Calculated properties

1. InGaZnO4 in the amorphous phase, Ga atom (bonded to 4 O; to 5 O without the defect; 2.29 Å from the defect) at an O vacancy holding one H (charge +1; as H on metal; the missing O was bonded to 1 In, 1 Ga and 1 Zn; nearest metals In at 1.9 Å, Ga at 2.3 Å, Zn at 2.4 Å, In at 2.8 Å and In at 3.4 Å): HSE06 on r²SCAN geometries (remark: such values missed their lab check; a learned potential made the glass) ⁷¹Ga C_Q 28.6 MHz
2. amorphous oxide with a metal composition of In:Ga:Zn = 1:3:2, Ga atom (bonded to 4 O; 2.90 Å from the defect) at interstitial H (charge -1; as H on metal; nearest metals In at 1.8 Å, Zn at 2.0 Å, In at 2.8 Å, Ga at 2.9 Å and Zn at 3.2 Å): DFT (r2SCAN) (remark: such values missed their lab check; a learned potential made the glass; usually not the lowest form at this charge) ⁷¹Ga C_Q 12.3 MHz, quadrupolar asymmetry parameter η_Q 0.27
3. amorphous oxide with a metal composition of In:Ga:Zn = 2:2:1, Ga atom (bonded to 4 O at 1.82 to 1.84 Å), pristine, quenched model 4: LAK on r²SCAN geometries (remark: such values missed their lab check; a learned potential made the glass) ⁷¹Ga C_Q -15.3 MHz
4. Ga2O3 in the amorphous phase, Ga atom (bonded to 6 O at 1.90 to 2.14 Å), pristine, quenched model 4: HSE06 on r²SCAN geometries (remark: such values missed their lab check; a learned potential made the glass) ⁷¹Ga C_Q -15.6 MHz
5. a-InGaO (In:Ga = 1:5), Ga atom (bonded to 4 O; to 5 O without the defect; 3.46 Å from the defect) at an O vacancy holding two H (charge 0; as two H on metals; the missing O was bonded to 1 In and 3 Ga; nearest metals Ga at 2.1 Å, Ga at 2.1 Å, In at 2.3 Å, Ga at 2.8 Å and In at 3.5 Å): LAK on r²SCAN geometries (remark: such values missed their lab check; a learned potential made the glass) ⁷¹Ga C_Q -26.4 MHz
6. amorphous oxide with a metal composition of In:Ga:Zn = 4:2:3, Ga atom (neighbours O at 1.84, 1.87, 1.93 and 2.15 Å; H at 1.73 Å; nearest metal Ga at 3.10 Å; 1.73 Å from the defect) at an O vacancy holding one H (charge +1; as H on metal; the missing O was bonded to 2 In and 1 Ga; nearest metals Ga at 1.7 Å, In at 2.2 Å, In at 2.3 Å, Zn at 2.7 Å and Zn at 3.5 Å): DFT (r2SCAN) (remark: such values missed their lab check; a learned potential made the glass) ⁷¹Ga C_Q -23.1 MHz, quadrupolar asymmetry parameter η_Q 0.80